DFT results

AlGa2InO6 (#146), +1.2% (0001) biaxial strain by DFT (PBEsol) → ΔE vs. the undeformed cell 3.687 meV atom⁻¹, direction-averaged in-plane stress σ_ip (positive for tension) 5.073 GPa
wurtzite GaAs, +0.75% [0001] uniaxial strain by DFT (PBEsol) → ΔE vs. the undeformed cell 0.555 meV atom⁻¹, tension-positive uniaxial stress 1.044 GPa
B20 CoSi (P213), +4.5% shear strain between [001] and [110] by WC → ΔE vs. the undeformed cell 8.593 meV atom⁻¹, σ_shear 5.702 GPa
NiTi7Si8 (#8), -1.5% (001) biaxial strain by SevenNet-l3i5 (machine-learned potential) → ΔE vs. the undeformed cell 4.090 meV atom⁻¹, direction-averaged in-plane stress σ_ip (positive for tension) -3.001 GPa
WNbSi4 (#38), -1.2% (010) biaxial strain by PET-OMAD-S (machine-learned potential) → ΔE vs. the undeformed cell 4.689 meV atom⁻¹, direction-averaged in-plane stress σ_ip (positive for tension) -5.140 GPa
TiZrSi2 (#11), -3% (100) biaxial strain by PET-OMat-S (machine-learned potential) → ΔE vs. the undeformed cell 29.42 meV atom⁻¹, direction-averaged in-plane stress σ_ip (positive for tension) -9.937 GPa
NiFe2MnB2 (#42), +5.4% [100]/[010] shear strain by PET-OMat-S (machine-learned potential) → ΔE vs. the undeformed cell 10.23 meV atom⁻¹, σ_shear 6.671 GPa
zincite (ZnO), uniaxial [0001] strain of +3%, laterally clamped by PET-OMAD-S (machine-learned potential) → ΔE vs. the undeformed cell 6.986 meV atom⁻¹, tension-positive uniaxial stress 6.281 GPa
SrCsBr3 (#62), -2.25% [010] uniaxial strain by DFT (PBEsol) → ΔE vs. the undeformed cell 1.735 meV atom⁻¹, tension-positive uniaxial stress -0.579 GPa
Ru2GeSi (#31), -0.5% (001) biaxial strain by MACE-MPA-0 (machine-learned potential) → ΔE vs. the undeformed cell 0.742 meV atom⁻¹, direction-averaged in-plane stress σ_ip (positive for tension) -1.648 GPa
GeSSe, 2D slab, under an in-plane biaxial strain of +3% by LAK → ΔE vs. the undeformed cell 21.01 meV atom⁻¹, mean normal membrane stress (tension positive) 2.686 N/m
VTiSi4 (#38), +2.4% (010) biaxial strain by SevenNet-l3i5 (machine-learned potential) → ΔE vs. the undeformed cell 7.729 meV atom⁻¹, direction-averaged in-plane stress σ_ip (positive for tension) 3.693 GPa
R-Nb2O5 (#12), -2% (001) biaxial strain by DFT (PBE) (remark: doubtful) → ΔE vs. the undeformed cell 12.98 meV atom⁻¹
Sn7C (#215), -4.5% equibiaxial strain in (001), other strain components zero by GFN1-xTB (tight binding) → ΔE vs. the undeformed cell 48.20 meV atom⁻¹, direction-averaged in-plane stress σ_ip (positive for tension) -6.752 GPa
ZrCaSi2 (#38), +1% (001) biaxial strain by PET-OMat-S (machine-learned potential) → ΔE vs. the undeformed cell 2.505 meV atom⁻¹, direction-averaged in-plane stress σ_ip (positive for tension) 1.960 GPa
Ni2GeSi (Pmc21), -3.6% uniaxial strain along [100], other dimensions held by r2SCAN meta-GGA (remark: doubtful: it includes the strain energy of another functional's geometry) → ΔE vs. the undeformed cell 15.78 meV atom⁻¹